Calculated properties

| Crystal | Case | Method | Remark | Isotropic hyperfine coupling to arsenic-75 [MHz] | Axial hyperfine interaction parameter b for ⁷⁵As (where A∥ = a + 2b) [MHz] |
|---|---|---|---|---|---|
| zinc blende gallium arsenide | antisite Ga on the As sublattice complexed with a Si-for-As substitution, charge +1, spin 1, about Cs symmetry, nucleus: As with 4 Ga at 2.43 to 2.47 Å, 4.11 Å from the atom with the most spin, mean of 2 alike | HSE06 | the ground state is unsure; the isotropic part lacks core polarization; in a test radical the isotropic part was over 25% off the all-electron value | 9.48 | 9.81 |